Simulation summary

compound & symmetry & case & theory & remark & result \\
\hline
monoclinic HfO$_2$ & - & Zr–Sc complex ($\mathrm{Zr_{Hf}}$–$\mathrm{Sc_{Hf}}$), charge +1, spin 1, about C1 symmetry, nucleus: O with 1 Zr at 2.04 Å, 1 Hf at 2.07 Å and 1 Sc at 2.16 Å, 2.56 Å from the atom with the most spin & HSE06 & - & spin-up minus spin-down p occupation in the atom's PAW sphere 0.073 electrons \\
initially clean Ge(100)-p(2×2) (asymmetric dimers) with 6.3 Cl/nm² added & - & recoil ejection of Cl from the surface, 1.28 nm² slab at 0 K, outermost Cl launched along the outward normal, 1 bond to substrate Ge & r2SCAN molecular dynamics & not checked against measurements & estimated asymptotic outward kinetic energy of Cl for an initial recoil energy of 4.026 eV 0.08 eV; estimated asymptotic outward kinetic energy of Cl for an initial recoil energy of 5.227 eV 1.46 eV \\
cubic AsB & F-43m & B-site Bi ($\mathrm{Bi_{B}}$), lowest-energy configuration for each charge state & r²SCAN & not checked against measurements & trap level E$_t$ − E$_v$ (+/2+) 0.23 eV; shift per unit pressure of the (+2/+1) defect level measured from the valence band edge, E$_T$ − E$_V$ 0 meV/GPa; rate of change with pressure of E$_C$ − E$_T$ for the (+2/+1) level -7 meV/GPa \\
gaseous Mg(OH)(dmap) & - & name: (1-dimethylamino-2-propoxo)(hydroxo)magnesium & binary-encounter-Bethe (BEB) theory on Hartree-Fock orbitals with an ωB97M-V threshold & not checked against measurements & total electron impact ionisation cross-section at 70 eV 20.1 Å²; total electron impact ionisation cross-section at 100 eV 20.0 Å²; total electron impact ionisation cross-section at 200 eV 16.2 Å²; total electron impact ionisation cross-section at 500 eV 9.70 Å²; total electron impact ionisation cross-section at 1000 eV 5.92 Å² \\
product complex of the gas-phase ligand exchange Rh(C2H4)2(acac) + GeH4 → RhH(C2H4)2 + GeH3OC(CH3)(CHC(CH3)(O)) & - & singlet; acac: acetylacetonate & PBE0-D3(BJ)//ωB97X-D3(BJ) & not checked against measurements & H(298 K) − ΣH(free reactants, 298 K) 70.3 kJ/mol \\
TaN(100) (cubic, clean, distorted) & - & C atom (bonded to 3 H and In, and to Ta of the surface; one of 2 alike) of intact adsorbed InMe3, adsorbed at an areal density of 0.65/nm² & r2SCAN+rVV10 & the thin slab distorts; the surface is metastable, as it has a lower form; at best metastable, as a reacted form is lower & smallest bond length d(C–H) 1.09 Å; length of the longest carbon–hydrogen bond 1.10 Å; C–In bond length 2.23 Å; adsorbate–surface C–Ta bond length 2.67 Å; height along the surface normal, measured from the adsorbate-free slab's topmost heavy atom 2.0 Å \\
single Mn atom adsorbed on Cu(111) at a biaxial strain of −1.5% & - & - & transition-state theory on PBEsol with r2SCAN+rVV10's prefactor & not checked against measurements; only a scale, as the barrier is under 3 kT & k$_{hop}$ per path along the easiest direction (T = 25 °C) 5.8e+11 s⁻¹; k$_{hop}$ per path along the easiest direction (T = 100 °C) 7.1e+11 s⁻¹; k$_{hop}$ per path along the easiest direction (T = 250 °C) 9e+11 s⁻¹; k$_{hop}$ per path along the easiest direction (T = 400 °C) 1e+12 s⁻¹ \\
splitting of surface-bound CH$_3$CH$_2$I into surface-bound CH$_2$CH$_2$I and H on the molybdenum (110) surface already carrying 2.3 cyclopentadienyl ligands per square nanometer & - & surface cell area 1.75 nm² & harmonic transition-state theory on r2SCAN+rVV10//rev-vdW-DF2 & the same calculation in rev-vdW-DF2 missed its lab check on clean surfaces' barriers; the saddle is mainly another motion than the bond's breaking; further bonds break past the saddle & log10(k$_1$/s⁻¹), forward step, T = 200 °C 11.5; log10(k$_1$/s⁻¹), forward step, T = 300 °C 11.7; log10(k$_1$/s⁻¹), forward step, T = 400 °C 11.9 \\
near-interface Ge dangling bond with three Ge back-bonds at GeO$_2$/Ge(001) & - & 1.5 Å into the Ge from interface 2, total charge 0, reaction: Ge• + HF → Ge-F + H & RPBE & one path at one site in one model; not checked against measurements & reaction energy from isolated reactants to isolated products 1.71 eV \\
amorphous 2:1:3 indium-gallium-zinc oxide & - & In atom (bonded to 5 O; 3.39 Å from the defect) at an O vacancy with one H 2.2 Å away (charge -1; as H on metal; the missing O was bonded to 1 Ga and 2 Zn; the metals nearest to the vacant site are In at 1.6 Å, In at 1.8 Å, Ga at 2.5 Å, Zn at 2.6 Å and Zn at 3.2 Å) & HSE06 on r2SCAN geometries & such values missed their lab check, which had only other elements; a learned potential made the glass; the structure isn't a minimum in HSE06; metals trap two of the electrons, and in HSE06 such forms are almost never as stable as charge +1; includes a lasting rearrangement of the glass & C_Q(¹¹⁵In) 216 MHz \\
bare w-ZnO(10-10) & - & Si atom (in C4H13N2Si; bonded to H and 2 N, and to O of the surface) of the adsorbed product of the step SiH(NMe2)3 → SiH(NMe2)2* + NMe2*, adsorbed at an areal density of 0.75/nm² & r2SCAN ΔSCF on r2SCAN+rVV10 geometries & not checked against measurements; the product may have lower forms & Si 2p3/2 BE shift relative to Si bonded to H and 3 N in gaseous SiH(NMe2)3 1.05 eV; initial-state part of the Si 2p3/2 shift (relative to Si bonded to H and 3 N in gaseous SiH(NMe2)3) 2.13 eV; final-state (screening) part of the Si 2p3/2 shift (relative to Si bonded to H and 3 N in gaseous SiH(NMe2)3) -1.08 eV \\
amorphous 2:3:1 indium-gallium-zinc oxide & - & O atom (bonded to 3 In and 1 Ga; 3.83 Å from the defect) at interstitial H (charge -1; as H on metal; nearest metals In at 1.9 Å, In at 2.0 Å, Ga at 3.0 Å, Ga at 3.2 Å and In at 3.4 Å) & LAK on r2SCAN geometries & such values missed their lab check; a learned potential made the glass; the structure isn't a minimum in HSE06; usually not the lowest form at this charge & ¹⁷O NMR quadrupolar coupling parameter C_Q 2.55 MHz \\
bare RuAl(110) & - & ordered monolayer of the thiol C18H38S (R-SH → RS* + ½ H2, R = octadecyl), 3.99 molecules per nm², 1 per cell & optB88-vdW on rev-vdW-DF2 geometries & not checked against measurements; r2SCAN+rVV10's magnetism here may be an artefact & monolayer formation energy per molecule from the uncoated substrate and the vapor (negative values favorable) -4.16 eV \\
bare Al(111) & - & band of the Al-O stretch of O bonded to Al and Mo (mixed with the Mo-O stretch of O bonded to Al and Mo; the lower in wavenumber of 2 such; one mode per cell) at the reacting site after the step MoO2Cl2 → MoO2Cl* + Cl*, 1.1 nm² cell & PBEsol & not checked against measurements; the product may have lower forms & infrared intensity I$_⊥$ (per cell, field perpendicular to the surface plane) 0.1 km/mol \\
hydroxylated α-Al2O3(0001), with 15.3 bridging OH per nm² & - & surface O atom (bonded to H and 2 Al, and to Cu of the adsorbate; donating 2 H bonds to O; level with the adsorbate-free surface's top heavy atom) beside the adsorbed product of the step O-H* + [Cu(iPr-amd)]2 → O-Cu2(iPr-amd)* + HiPr-amd (iPr-amd = N,N'-diisopropylacetamidinato), coverage 0.73 per nm² & HSE06 ΔSCF on r2SCAN+rVV10 geometries & its lab check passed, but had no case like this; the product may have lower forms & O 1s binding energy (referenced to the vacuum level of the adsorbate-free surface, calibrated to one measured line) 535.96 eV; O 1s binding energy shift relative to the substrate peak 1.80 eV \\
SiO$_2$/Si$_3$N$_4$ & - & N atom (bonded to 3 Si at 1.69 to 1.80 Å; 2.8 Å from the defect's centre; 1.5 Å into the amorphous Si3N4 from the interface) at an N dangling bond (backed by two Si) with Se in place of the N (charge 0; 4.2 Å into the amorphous Si3N4 from the interface) in a stack & HSE06 & one small model of the interface & nitrogen partial atomic charge (IAO scheme, ground state) -1.11 e \\
amorphous 5:1:6 indium-gallium-zinc oxide & - & O atom (bonded to 3 In; 2.92 Å from the defect) at an O vacancy (charge +2; the missing O was bonded to 3 In and 1 Ga; nearest metals In at 2.4 Å, In at 2.5 Å, Ga at 2.6 Å, In at 2.8 Å and Zn at 3.4 Å) & HSE06 on r2SCAN geometries & such values missed their lab check; a learned potential made the glass & ¹⁷O NMR quadrupolar coupling parameter C_Q 6.40 MHz \\
amorphous 3:2:1 indium-gallium-zinc oxide & - & Ga atom (bonded to 4 O; 3.59 Å from the defect) at an O vacancy (charge +2; the missing O was bonded to 2 In, 1 Ga and 1 Zn; nearest metals In at 2.3 Å, In at 2.3 Å, Ga at 2.3 Å, Zn at 2.4 Å and Ga at 3.6 Å) & LAK on r2SCAN geometries & such values missed their lab check; a learned potential made the glass; includes a lasting rearrangement of the glass; the sign means little, as η is near 1 & C_Q(⁷¹Ga) -16.4 MHz \\
aqueous cleavage of the Sn-O bond of Sn(CH3)(OH)2-OSn(OH)2CH3 (a cluster model of a tin-oxo resist) by Cl⁻ & - & plus 3 explicit H2O, etchant conc. 1 M, route beginning with attachment of the incoming group to the metal & ωB97M-V/SMD//B3LYP-D4 & this method missed its lab check; includes the metal's uptake of water; the metal may hold too few waters; forms with a further bridge, which can be much lower, were left out & electronic energy of the pre-reaction complex with respect to the separated reactants -78.3 kJ/mol; ΔE(TS2, Sn–O cleavage) relative to separated reactants -65.8 kJ/mol \\
AlIr & Pm-3m & vacancy-assisted Zn migration, substituting for Ir, as a complex with a vacant Ir site & optB86b-vdW on r2SCAN geometries & not checked against measurements; an upper bound; activation energies built on it missed their lab check & migration barrier in all three dimensions 4.38 eV; highest saddle-point energy for solute jumps, relative to the most stable solute–vacancy pair 1.01 eV \\
Al(CH3)2Cl adsorbed on Al-terminated γ-TiAl(110) precovered with 4.4 N(CH3)2 per nm² & - & surface cell area 1.37 nm² & r2SCAN+rVV10//rev-vdW-DF2 & the same calculation in rev-vdW-DF2 missed its lab check on clean surfaces; the slab's lower magnetic state isn't used; it binds differently on the clean surface & adsorption energy difference from the bare surface (positive if weaker) 0.92 eV \\
amorphous 1:2:1 indium-gallium-zinc oxide & - & O atom (bonded to 1 In and 2 Ga at 1.85 to 2.11 Å), no defects, quench #7 & HSE06 on r2SCAN geometries & such values missed their lab check; a learned potential made the glass & ¹⁷O NMR quadrupolar coupling parameter C_Q 5.00 MHz \\
amorphous 1:4:1 indium-gallium-zinc oxide & - & O atom (bonded to 3 Ga at 1.86 to 2.07 Å), no defects, quench #4 & HSE06 on r2SCAN geometries & such values missed their lab check; a learned potential made the glass & ¹⁷O NMR quadrupolar coupling parameter C_Q 5.84 MHz \\
Si(100)-(2×1):H with one H per dimer atom & - & etch step (*Si)2(*SiH)Si• + C2F6(g) → (*Si)2(*SiH)SiF + CF3(CF2)(g) (the dangling bond taking F from C2F6), 1.18 nm² surface cell & rev-vdW-DF2//r2SCAN+rVV10 & r2SCAN+rVV10 missed its lab check on barriers; semilocal DFT tends to lower or remove radicals' barriers & activation energy from the adsorbed state 0.92 eV; TS energy relative to isolated reactants 0.69 eV; reverse activation barrier with respect to the adsorbed final state 1.33 eV; max(E$_{later}$ − E$_{earlier}$) over all pairs of states on the reaction pathway, desorption included 0.92 eV \\
Mg substituting for Si at the (113) twin boundary in C54 TiSi2 & - & one solute atom per 0.72 nm², with a the shortest axis and c the longest & r²SCAN & not checked against measurements & lowest segregation energy, referenced to a substitutional site in bulk TiSi$_2$ (negative values favour segregation) -1.62 eV \\
a-InGaO (In:Ga = 1:5) & - & Ga atom (bonded to 5 O; 3.53 Å from the defect) at interstitial H (charge -1; as H on metal; nearest metals Ga at 1.9 Å, In at 1.9 Å, Ga at 3.0 Å, Ga at 3.2 Å and Ga at 3.5 Å) & r²SCAN & such values missed their lab check; a learned potential made the glass; usually not the lowest form at this charge; the sign means little, as η is near 1 & C_Q(⁷¹Ga) 13.6 MHz; EFG asymmetry parameter η 0.99 \\
low-k organosilicate glass (SiCOH) with a 1:1 CH3:Si ratio (Si$_{22}$C$_{22}$O$_{33}$H$_{66}$ supercell) & - & one Cl2 molecule, static structure, most stable location in one simulation box, center-to-nearest-atom distance in undisturbed glass: 1.91 Å, shortest contact: Cl···H 2.68 Å & r2SCAN+rVV10 & the glass is a bond-switching model; for the intact gas, which may also react with the glass & highest harmonic frequency from the guest-only partial Hessian 530 1/cm; 2nd highest harmonic frequency from the guest-only partial Hessian 100 1/cm; guest harm. vib. freq. (3rd highest, glass fixed) 90 1/cm; 4th highest harmonic vibrational wavenumber of the guest in the rigid glass 70 1/cm; 5th highest harmonic vibrational wavenumber of the guest in the rigid glass 60 1/cm; 6th highest harmonic vibrational wavenumber of the guest in the rigid glass 40 1/cm \\
amorphous 2:1:1 indium-gallium-zinc oxide & - & Ga atom (bonded to 5 O at 1.88 to 2.10 Å) (the higher in coupling of 2 such), no defects, quench #8 & r²SCAN & such values missed their lab check; a learned potential made the glass & C_Q(⁷¹Ga) -16.5 MHz; EFG asymmetry parameter η 0.75 \\
a-GaZnO (Ga:Zn = 5:1) & - & Ga atom (bonded to 4 O at 1.79 to 1.89 Å) (the higher in coupling of 2 such), no defects, quench #8 & HSE06 on r2SCAN geometries & such values missed their lab check; a learned potential made the glass & C_Q(⁷¹Ga) 14.0 MHz \\
anatase TiO$_2$ supercell of 16 formula units with 1 Be and 2 Sb substituting for Ti & - & most stable arrangement identified, P1 cell fully relaxed at 0 GPa & HSE06 on r2SCAN+rVV10 geometries & not checked against measurements & calculated band gap 3.93 eV \\
hexagonal La$_2$O$_3$ & - & O–Ge complex ($\mathrm{O_{i}}$–$\mathrm{Ge_{La}}$), charge -1, on the O site with 4 La at 2.37 to 2.45 Å, atom: Ge with 4 O at 1.74 to 1.80 Å, part of the defect & r²SCAN & - & QTAIM atomic charge of Ge in the ground state 2.38 e \\
SiH3Cl adsorbed on Si-terminated tetragonal WSi2(112) precovered with 9.6 CO per nm² & - & 1.24 nm² cell & r2SCAN+rVV10//rev-vdW-DF2 & the same calculation in rev-vdW-DF2 missed its lab check on clean surfaces; the surface itself rearranges; the layer rearranges into a lower form than its reference; an adsorbed state may be short-lived; the layer has a lower arrangement that the search missed; the search may have missed a lower arrangement of the layer; may include a further rebuilding of the surface; the layer is metastable & adsorbate binding energy (negative = attractive) -0.40 eV; adsorption energy difference from the bare surface (positive if weaker) -0.05 eV \\